Compound  Case  Functional  Remark  Decadic logarithm of the uptake rate ratio r(W(110))/r(Si3N4) at 250 °C  Decadic logarithm of the uptake rate ratio r(W(110))/r(Si3N4) at 400 °C  Decadic logarithm of the uptake rate ratio r(W(110))/r(Si3N4) at 550 °C
clean W(110) vs. a-Si3N4 bearing 4.3 NH2/nm² and 4.3 NH/nm²  initial uptake of MoOF4 after the inhibitor bis(dimethylamino)dimethylsilane (100 Pa; a layer with a one-molecule gap in each cell wherever it stays), precursor pressure of 10 Pa  transition-state theory on optB88-vdW//r2SCAN+rVV10 (no better than guessing on published processes)  r2SCAN+rVV10 missed its lab check on sticking probabilities; first steps on ideal surfaces, not a film's selectivity; one patch of a glass that a learned potential made; the slab has a lower form; this approach missed its lab check on selectivity; uptake on W(110) may be too high  0.0  0.0  0.0